Simulation summary

gas-phase dissociative ionization e⁻ + InH2(OiPr) → InH2⁺ + OiPr + 2 e⁻ / r2SCAN-D4//ωB97X-D3(BJ) (remark: not checked against measurements) / thermochemical threshold at 0 K: 10.00 eV
isolated system of one neutral calcium atom and one neutral iodine atom, lowest-energy electronic solution found, vs. two non-interacting atoms / scalar-relativistic PBE0 (remark: not checked against measurements) / E$_{int}$ at R = 0.25 Å: 10834.3 eV / E$_{int}$ at R = 0.3 Å: 7050.8 eV / E$_{int}$ at R = 0.35 Å: 4757.8 eV / E$_{int}$ at R = 0.4 Å: 3346.2 eV / E$_{int}$ at R = 0.45 Å: 2438.8 eV / E$_{int}$ at R = 0.5 Å: 1827.9 eV
gas-phase dissociative ionization e⁻ + AsHEt → AsEt + H⁺ + 2 e⁻ / CCSD(T)//ωB97X-D3(BJ) (remark: not checked against measurements) / thermochemical threshold at 0 K: 16.48 eV
gaseous AsMe(NHMe), name: methyl(methylamido)arsenic / ωB97M-V//ωB97X-D3(BJ) (remark: not checked against measurements) / AIE: 6.54 eV
Mo (Im$\bar{3}$m, #229), indium as a solute on the (110) face, on unreconstructed stepped (5 4 $\bar{1}$) with 11.5 Å terraces and step edges parallel to [1$\bar{1}$1], one In every 8.1 Å along the step direction / RPBE on rescaled PBEsol geometries (remark: not checked against measurements) / step-edge binding energy E$_{b}$ (most favourable terrace site to most favourable step site, positive for attraction to the step): 0.12 eV / change in step energy per unit length on moving In from the terrace to the step: -14 meV/Å / log₁₀ of the step/terrace Boltzmann population ratio per site at 25 °C (lowest-energy site of each, dilute limit): 1.9 / log₁₀ of the step/terrace Boltzmann population ratio per site at 200 °C (lowest-energy site of each, dilute limit): 1.2 / log₁₀ of the step/terrace Boltzmann population ratio per site at 400 °C (lowest-energy site of each, dilute limit): 0.9
amorphous SiO2 with 4.1 OH per nm², full inhibitor layer of (dimethylamino)trimethylsilane (bound by SiMe3(NMe2) + H* → SiC3H9* + C2H7N), 1.45 nm² cell, 2.8 molecules per nm² / HSE06-D3(BJ)//r2SCAN+rVV10 (remark: r2SCAN+rVV10 missed its lab check on layers' densities and losses; one patch of a glass that a learned potential made; the slab has a lower form) / average ΔE of reaction per molecule: -0.95 eV / ΔE for re-adding the most weakly bound molecule to the layer: -0.68 eV
TS3 for Si–O bond cleavage in Si(OH)F$_{2}$-OSiH$_{3}$ (SiO$_{2}$ cluster model) by aqueous HF$_{2}$⁻, 4 further explicit waters, etchant at 1 mol/L, associative path; at this point: H transfer / ωB97M-V/SMD//B3LYP-D4 / Wiberg bond index (WBI) for the Si-O bond to the departing group: 0.42 / IAO net charge q(Si) of the central atom: 1.96 e / IAO-derived partial atomic charge on the O being displaced: -0.91 e
titanium-doped Hf$_{0.5}$Zr$_{0.5}$O$_{2}$, monoclinic P21/c polymorph, 18.8% cation-site doping, no applied stress, one SQS realization with cell contents Hf$_{13}$Zr$_{13}$Ti$_{6}$O$_{64}$ / DFT (PBEsol) (remark: not checked against measurements) / ΔE relative to the polar Pca2_1 phase: -70.1 meV per formula unit
exchange reaction SiH(CH$_{3}$)$_{3}$(g) + SiH$_{2}$Cl$_{2}$(g) → SiHCl(CH$_{3}$)$_{2}$(g) + SiH$_{2}$ClCH$_{3}$(g) / transition-state theory with Eckart tunneling on ωB97M-V//ωB97X-D3(BJ) (remark: not checked against measurements) / log10 P$_{rxn}$ (per collision, T = 100 °C, high-pressure limit): -36.9 / log10 P$_{rxn}$ (per collision, T = 200 °C, high-pressure limit): -30.3 / log10 P$_{rxn}$ (per collision, T = 300 °C, high-pressure limit): -26.1 / log10 P$_{rxn}$ (per collision, T = 400 °C, high-pressure limit): -23.0
o-HfO$_{2}$ (Pca2$_{1}$, #29), C substituting for O (C$_\text{O}$), lowest-energy configuration for each charge state / HSE06 hybrid DFT (remark: the supercell may bias an open shell's anisotropy; a charge isn't stable at this strain; not checked against measurements) / ΔE^f (q = -1, E$_{F}$ = E$_{v}$, hydrostatic, ΔV/V$_{0}$ = +1.5%): -103 meV / ΔE$_{form}$ (+2% biaxial strain, (001) plane, q = -1, E$_{F}$ at VBM): -316 meV
CH$_{2}$C(O)CHC(CH$_{2}$)O* → CH$_{2}$C(O)CHC(CH)O* + H* on Ru(0001) precovered with 3.9 CO/nm², in-plane cell area 1.02 nm² / harmonic transition-state theory on RPBE//rev-vdW-DF2 / log10 of the forward rate constant in s⁻¹ at 200 °C: 4.9 / log10 of the forward rate constant in s⁻¹ at 300 °C: 6.4 / log10 of the forward rate constant in s⁻¹ at 400 °C: 7.5 / log10(k$_{rev}$/s⁻¹) at 300 °C, per site at unit coverages: 6.7
the aqueous conversion of [WO2Cl(OH)(H2O)2] (distorted octahedral, singlet) to [WO2Cl(OH)(H2O)] (trigonal bipyramidal, singlet), balanced by liquid water / ωB97M-V/SMD//B3LYP-D4 with no outer waters (remark: not checked against measurements) / ΔG° at 25 °C: 19.1 kJ/mol
gas-phase reaction e + GeClBr$_{2}$ → GeClBr + Br⁺ + 2e / r2SCAN-D4//ωB97X-D3(BJ) (remark: not checked against measurements) / thermochemical threshold at 0 K: 13.47 eV
initially bare amorphous InGaZnO4, after adsorbing 12.0 HBr per nm², removal of one surface atom as H2O(g), 1.16 nm² cell / r2SCAN+rVV10 (remark: not checked against measurements; a rebuilt layer, which a real surface needn't reach; an upper bound; one patch of a glass that a learned potential made) / energy of removal at the most favourable site found, using surface ligands where any are needed: 0.93 eV
dissociative electron capture by gaseous H$_{2}$NCH$_{2}$CH$_{2}$NH$_{2}$ to give NH$_{2}$CHCH$_{2}$NH$_{2}$⁻ and atomic hydrogen, parent molecule: ethylenediamine / r2SCAN-D4//ωB97X-D3(BJ) (remark: not checked against measurements) / thermochemical threshold at 0 K: 3.89 eV
monoclinic ZrO2 (P21/c), interstitial H, charge +1, no free-carrier scattering, 1e20 defects/cm³, axes a < b < c / HSE06 (partly with r2SCAN force constants) + T-matrix and Boltzmann transport (remark: the same calculation in r2SCAN missed its lab check on dopants that give free carriers; the defect's scattering is probably a little low; the host's anharmonic force constants fit less well than usual) / lattice contribution to the thermal conductivity parallel to a at 300 K: 10.4 W/m-K / phonon thermal conductivity in the b direction at 300 K: 12.5 W/m-K / lattice thermal conductivity κ$_{L}$ along c* at 300 K: 9.23 W/m-K
a C dangling bond (backed by three C, a C on a Si site of the top layer) near the interface of SiO2 on the polar faces of 4H-SiC (model 4), 0.9 Å into the 4H-SiC from interface 1, the Si face, (0001), of 4H-SiC against SiO2, total charge 0, reaction: C• + HCl → C-Cl + H / HISS (remark: one path at one site in one model; not checked against measurements) / barrier for the forward reaction: 1.51 eV / reverse barrier: 0.33 eV / reaction energy (negative = exothermic): 1.18 eV
cubic BAs (F$\bar{4}$3m, #216), Mo substituting for B (Mo$_\text{B}$) / r2SCAN with HSE06 band edges (remark: less sure for a partly filled d or f shell) / trap level E$_{t}$ − E$_{v}$ (+1/0): 0.67 eV / trap depth E$_{c}$ − E$_{t}$ (+1/0): 1.15 eV / trap level E$_{t}$ − E$_{v}$ (0/-1): 1.29 eV / trap depth E$_{c}$ − E$_{t}$ (0/-1): 0.54 eV
6-layer MoS$_{2}$ with AbA BcB AbA BcB AbA BcB stacking, stacking listed bottom to top, anions in uppercase / r2SCAN+rVV10 (remark: not checked against measurements) / change in average atomic-site electrostatic potential from layer 1 to layer 2 (numbered from the bottom up): -45.3 mV / number of electrons transferred per unit area from layer 1 to layer 2 above it: 1.68 ×10¹² cm⁻² / change in average atomic-site electrostatic potential from layer 2 to layer 3 (numbered from the bottom up): 54.4 mV / number of electrons transferred per unit area from layer 2 to layer 3 above it: -1.80 ×10¹² cm⁻² / change in average atomic-site electrostatic potential from layer 3 to layer 4 (numbered from the bottom up): -54.3 mV / number of electrons transferred per unit area from layer 3 to layer 4 above it: 1.81 ×10¹² cm⁻²
epitaxial Ni strained to the in-plane lattice of Ir(110) / r2SCAN+rVV10 / ε$_{∥}$ vs. own fcc (110) (+ tensile, − compressive): 10.6 %
fluorinated (111) surface of cubic bixbyite Y$_{2}$O$_{3}$, 3.1 F atoms/nm², reaction Y(acac)2* + F* + Hacac(g) → Y(acac)3* + HF(g) at a top Y atom (originally bonded to 3 O and 3 F), surface area of 1.94 nm² per cell / rev-vdW-DF2//r2SCAN+rVV10 (remark: not checked against measurements; a state may be metastable) / ΔE of ligand uptake: 0.70 eV
Ag$_{2}$Sr (Imma, #74), crystal structure from r²SCAN, cell edges a, b, c in order of increasing length / r2SCAN meta-GGA / ballistic-limit conductance per cross-sectional area, current crossing the (001) plane: 0.399 ×10¹⁵ S/m² / ballistic-limit conductance per cross-sectional area, current crossing the (100) plane: 0.428 ×10¹⁵ S/m² / ballistic-limit conductance per cross-sectional area, current crossing the (010) plane: 0.338 ×10¹⁵ S/m² / ballistic-limit conductance per cross-sectional area, current crossing the (110) plane: 0.435 ×10¹⁵ S/m² / ballistic-limit conductance per cross-sectional area, current crossing the (101) plane: 0.429 ×10¹⁵ S/m² / ballistic-limit conductance per cross-sectional area, current crossing the (011) plane: 0.373 ×10¹⁵ S/m²
one Au atom on free-standing monolayer 1T-HfSe2 with one Se vacancy in the upper face, where it lands from above, in a periodic sheet of 47 atoms / HSE06+rVV10 on r2SCAN+rVV10 geometries (remark: the spin state depends on the k-mesh) / highest occupied level relative to vacuum on the atom side: -5.00 eV / lowest unoccupied level relative to vacuum on the atom side: -4.71 eV
propane adsorbed on bare Cu(111), 1.14 intact molecules per nm² / vdW-DF2 (remark: the same calculation in r2SCAN+rVV10 missed its lab check) / adsorption energy, negative when adsorption is favourable: -0.28 eV